{"compound": "short-circuited TiN(111)/wz-Al0.67Sc0.33N(0001)/TiN(111) heterostructure with each electrode terminated by its Ti plane", "system": "8 cation planes thick, ordered alloy with zigzag chains of the rarer cation, rock-salt TiN strained to fit the film, abrupt single-domain model, polarized from bottom to top, with one added N atom in the layer of cation plane 7 from the bottom, one per 55 Å², neutral cell, planes counted from the interface that the polarization points away from", "method": "r2SCAN+rVV10", "remark": "not checked against measurements; the electrode is strained by up to 5.6%; the defect may be spread over several sites", "mean cation Bader charge in cation plane 1 [e]": 2.14, "mean cation Bader charge in cation plane 2 [e]": 2.23, "mean cation Bader charge in cation plane 3 [e]": 2.23, "mean cation Bader charge in cation plane 4 [e]": 2.23, "mean cation Bader charge in cation plane 5 [e]": 2.23, "mean cation Bader charge in cation plane 6 [e]": 2.22}
{"compound": "shorted capacitor of tetragonal (P42/nmc) Hf0.5Zr0.5O2 (100) between O-ended IrO2(100) electrodes", "system": "8 cation planes thick, ordered alloy, clamped to the polar phase's lattice, pseudocubic indices, fourfold axis in the plane along the polar phase's long axis, rutile IrO2 strained to fit the film, abrupt single-domain model, planes counted from an interface, mean of both sides", "method": "r2SCAN+rVV10", "remark": "not checked against measurements; an electrode reconstructed", "mean cation Bader charge in cation plane 1 [e]": 2.64, "mean cation Bader charge in cation plane 2 [e]": 2.67, "mean cation Bader charge in cation plane 3 [e]": 2.67, "mean cation Bader charge in cation plane 4 [e]": 2.67}
{"compound": "short-circuit capacitor model of (001) Hf0.5Zr0.5O2 in the monoclinic P21/c structure, contacted on both sides by TiN(111) with N termination", "system": "8 cation planes thick, ordered alloy, clamped to the polar phase's lattice, twofold axis a along the polar phase's long axis, rock-salt TiN strained to fit the film, abrupt single-domain model, planes counted from an interface, mean of both sides", "method": "r2SCAN+rVV10", "remark": "not checked against measurements; an electrode reconstructed", "mean cation Bader charge in cation plane 1 [e]": 2.60, "mean cation Bader charge in cation plane 2 [e]": 2.65, "mean cation Bader charge in cation plane 3 [e]": 2.66, "mean cation Bader charge in cation plane 4 [e]": 2.66}
{"compound": "(0001)-oriented wurtzite Al0.67Sc0.33N between shorted (111)-oriented platinum electrodes", "system": "8 cation planes thick, ordered alloy with zigzag chains of the rarer cation, fcc Pt strained to fit the film, abrupt single-domain model, with Hf in place of all the outermost cations at its top interface, polarized toward the top interface, planes counted from the interface that the polarization points away from", "method": "r2SCAN+rVV10", "remark": "not checked against measurements", "mean cation Bader charge in cation plane 1 [e]": 2.23, "mean cation Bader charge in cation plane 2 [e]": 2.23, "mean cation Bader charge in cation plane 3 [e]": 2.23, "mean cation Bader charge in cation plane 4 [e]": 2.23, "mean cation Bader charge in cation plane 5 [e]": 2.23, "mean cation Bader charge in cation plane 6 [e]": 2.23}
{"compound": "metal-ferroelectric-metal stack of (001)-oriented Pca2_1 Hf0.5Zr0.5O2 and Si-terminated CoSi2(001) at zero bias", "system": "8 cation planes thick, ordered alloy, fluorite-type CoSi2 strained to fit the film, abrupt single-domain model, polarization counted from cubic fluorite, with 1/2 O removed for each outermost cation at its top interface, polarized away from the top interface, planes counted from the interface that the polarization points away from", "method": "r2SCAN+rVV10", "remark": "not checked against measurements; the electrode is strained by up to 5.1%", "mean cation Bader charge in cation plane 1 [e]": 2.43, "mean cation Bader charge in cation plane 2 [e]": 2.67, "mean cation Bader charge in cation plane 3 [e]": 2.67, "mean cation Bader charge in cation plane 4 [e]": 2.67, "mean cation Bader charge in cation plane 5 [e]": 2.67, "mean cation Bader charge in cation plane 6 [e]": 2.67}
{"compound": "a shorted capacitor of polar (Pca21) ZrO2 (001) between Ti-ended TiN(111) electrodes", "system": "8 cation planes thick, rock-salt TiN strained to fit the film, abrupt single-domain model, polarization counted from cubic fluorite, with 1/2 F added for each outermost cation at its top interface, polarized away from the top interface, planes counted from the interface that the polarization points away from", "method": "r2SCAN+rVV10", "remark": "not checked against measurements", "mean cation Bader charge in cation plane 1 [e]": 2.40, "mean cation Bader charge in cation plane 2 [e]": 2.68, "mean cation Bader charge in cation plane 3 [e]": 2.68, "mean cation Bader charge in cation plane 4 [e]": 2.68, "mean cation Bader charge in cation plane 5 [e]": 2.68, "mean cation Bader charge in cation plane 6 [e]": 2.67}
{"compound": "(0001)-oriented wurtzite Al0.67Sc0.33N between shorted (110)-oriented molybdenum electrodes", "system": "8 cation planes thick, ordered alloy with zigzag chains of the rarer cation, bcc Mo strained to fit the film, abrupt single-domain model, with 1/3 H added for each outermost cation at its top interface, polarized toward the top interface, planes counted from the interface that the polarization points away from", "method": "r2SCAN+rVV10", "remark": "not checked against measurements", "mean cation Bader charge in cation plane 1 [e]": 2.18, "mean cation Bader charge in cation plane 2 [e]": 2.23, "mean cation Bader charge in cation plane 3 [e]": 2.22, "mean cation Bader charge in cation plane 4 [e]": 2.22, "mean cation Bader charge in cation plane 5 [e]": 2.22, "mean cation Bader charge in cation plane 6 [e]": 2.22}
{"compound": "a shorted capacitor of tetragonal (P4mm) PbZr0.5Ti0.5O3 (001) between O-ended IrO2(101) electrodes", "system": "11 cation planes thick, ending in (Zr,Ti)O2, ordered alloy, rutile IrO2 strained to fit the film, abrupt single-domain model, planes counted from the interface that the polarization points away from", "method": "r2SCAN+rVV10", "remark": "not checked against measurements; the electrode is strained by up to 5.9%; an electrode reconstructed", "mean cation Bader charge in cation plane 1 [e]": 2.44, "mean cation Bader charge in cation plane 2 [e]": 1.40, "mean cation Bader charge in cation plane 3 [e]": 2.44, "mean cation Bader charge in cation plane 4 [e]": 1.40, "mean cation Bader charge in cation plane 5 [e]": 2.47, "mean cation Bader charge in cation plane 6 [e]": 1.41}
{"compound": "(0001)-oriented wurtzite AlN between shorted (111)-oriented platinum electrodes", "system": "8 cation planes thick, fcc Pt strained to fit the film, abrupt single-domain model, with 1/3 N removed and 1/3 O added for each outermost cation at its top interface, polarized toward the top interface, planes counted from the interface that the polarization points away from", "method": "r2SCAN+rVV10", "remark": "not checked against measurements; an electrode reconstructed", "mean cation Bader charge in cation plane 1 [e]": 2.40, "mean cation Bader charge in cation plane 2 [e]": 2.40, "mean cation Bader charge in cation plane 3 [e]": 2.40, "mean cation Bader charge in cation plane 4 [e]": 2.40, "mean cation Bader charge in cation plane 5 [e]": 2.40, "mean cation Bader charge in cation plane 6 [e]": 2.40}
{"compound": "a shorted capacitor of polar (Pca21) Hf0.5Zr0.5O2 (001) between W(110) electrodes", "system": "8 cation planes thick, ordered alloy, bcc W strained to fit the film, abrupt single-domain model, polarization counted from cubic fluorite, with Ti in place of the metal of the electrode's first plane at its top interface, polarized toward the top interface, planes counted from the interface that the polarization points away from", "method": "r2SCAN+rVV10", "remark": "not checked against measurements", "mean cation Bader charge in cation plane 1 [e]": 2.41, "mean cation Bader charge in cation plane 2 [e]": 2.67, "mean cation Bader charge in cation plane 3 [e]": 2.67, "mean cation Bader charge in cation plane 4 [e]": 2.67, "mean cation Bader charge in cation plane 5 [e]": 2.67, "mean cation Bader charge in cation plane 6 [e]": 2.67}
{"compound": "CoAl(110)/Pca2_1-ZrO2(001)/CoAl(110) heterostructure under short-circuit boundary conditions", "system": "8 cation planes thick, CsCl-type CoAl strained to fit the film, abrupt single-domain model, polarization counted from cubic fluorite, polarized from bottom to top, with one O moved from the film's outermost layer into the electrode at the top interface, one per 80 Å², neutral cell, planes counted from the interface that the polarization points away from", "method": "r2SCAN+rVV10", "remark": "not checked against measurements; the electrode is strained by up to 6.5%", "mean cation Bader charge in cation plane 1 [e]": 2.54, "mean cation Bader charge in cation plane 2 [e]": 2.68, "mean cation Bader charge in cation plane 3 [e]": 2.68, "mean cation Bader charge in cation plane 4 [e]": 2.68, "mean cation Bader charge in cation plane 5 [e]": 2.68, "mean cation Bader charge in cation plane 6 [e]": 2.68}
{"compound": "RuAl(110)/wz-AlN(0001)/RuAl(110) stack in short circuit", "system": "8 cation planes thick, CsCl-type RuAl strained to fit the film, abrupt single-domain model, polarized from bottom to top, with one N vacancy in the outermost layer at the top interface, one per 83 Å², neutral cell, planes counted from the interface that the polarization points away from", "method": "r2SCAN+rVV10", "remark": "not checked against measurements; the electrode is strained by up to 6.2%; an electrode reconstructed", "mean cation Bader charge in cation plane 1 [e]": 2.39, "mean cation Bader charge in cation plane 2 [e]": 2.40, "mean cation Bader charge in cation plane 3 [e]": 2.40, "mean cation Bader charge in cation plane 4 [e]": 2.40, "mean cation Bader charge in cation plane 5 [e]": 2.40, "mean cation Bader charge in cation plane 6 [e]": 2.40}
{"compound": "HfN(110)/Pca2_1-Hf0.5Zr0.5O2(001)/HfN(110) heterostructure under short-circuit boundary conditions", "system": "8 cation layers, ordered alloy, rock-salt HfN pseudomorphic to the film, abrupt, single domain, P = 0 for cubic fluorite, layers numbered from the interface the polarization points away from", "method": "r2SCAN+rVV10", "remark": "not checked against measurements; the electrode is strained by up to 5.1%", "mean cation Bader charge in cation plane 1 [e]": 2.50, "mean cation Bader charge in cation plane 2 [e]": 2.67, "mean cation Bader charge in cation plane 3 [e]": 2.67, "mean cation Bader charge in cation plane 4 [e]": 2.67, "mean cation Bader charge in cation plane 5 [e]": 2.67, "mean cation Bader charge in cation plane 6 [e]": 2.66}
{"compound": "(0001)-oriented wurtzite Al0.67Sc0.33N between shorted (110)-oriented tungsten electrodes", "system": "8 cation planes thick, ordered alloy with zigzag chains of the rarer cation, bcc W strained to fit the film, abrupt single-domain model, with 1/3 N removed for each outermost cation at its top interface, polarized away from the top interface, planes counted from the interface that the polarization points away from", "method": "r2SCAN+rVV10", "remark": "not checked against measurements", "mean cation Bader charge in cation plane 1 [e]": 1.88, "mean cation Bader charge in cation plane 2 [e]": 2.22, "mean cation Bader charge in cation plane 3 [e]": 2.23, "mean cation Bader charge in cation plane 4 [e]": 2.22, "mean cation Bader charge in cation plane 5 [e]": 2.22, "mean cation Bader charge in cation plane 6 [e]": 2.22}
{"compound": "a shorted capacitor of wurtzite Zn0.67Mg0.33O (0001) between Si-ended NiSi2(111) electrodes", "system": "8 cation planes thick, ordered alloy with zigzag chains of the rarer cation, fluorite-type NiSi2 strained to fit the film, abrupt single-domain model, planes counted from the interface that the polarization points away from", "method": "r2SCAN+rVV10", "remark": "not checked against measurements", "mean cation Bader charge in cation plane 1 [e]": 1.40, "mean cation Bader charge in cation plane 2 [e]": 1.40, "mean cation Bader charge in cation plane 3 [e]": 1.41, "mean cation Bader charge in cation plane 4 [e]": 1.41, "mean cation Bader charge in cation plane 5 [e]": 1.41, "mean cation Bader charge in cation plane 6 [e]": 1.40}